* AlGaNAs (space group #1), Cm configuration, 67% heteroatomic pairs: r2SCAN meta-GGA density of states within about 0.4 eV of the Fermi energy 0.101 states/eV per atom
* V$_2$B$_3$ (space group #63), shear strain of +4.5% between the [001] and [010] directions: r2SCAN meta-GGA theoretical energy gap 0.00 eV
* Sr$_2$ZrTiO$_6$ (space group #225): DFT (PBE) heat of formation -3.22 eV per atom
* CdCl2-type CdBr2 (space group R-3m): optB88-vdW arithmetic mean of the Voigt and Reuss shear moduli 9.84 GPa, VRH Young's modulus 25.66 GPa, second-order elastic constant C$_{11}$ 48.60 GPa, second-order elastic constant C$_{12}$ 19.12 GPa, second-order elastic constant C$_{13}$ 11.47 GPa
* ordered In$_{0.6}$Al$_{0.4}$N (space group #119): AM05 average volume per atom 13.5 Å3/atom
* cubic perovskite RbPbI$_3$: PET-MAD-S 1.6 (machine-learned potential) K$_0$ 17 GPa
* ZrZn$_2$Al (space group #123): DFT (PBEsol) average volume per atom 16.2 Å3/atom
* D019 Ti3Ga (space group P63/mmc): r2SCAN meta-GGA (remark: doubtful) density of states within about 0.2 eV of the Fermi energy 0.648 states/eV per atom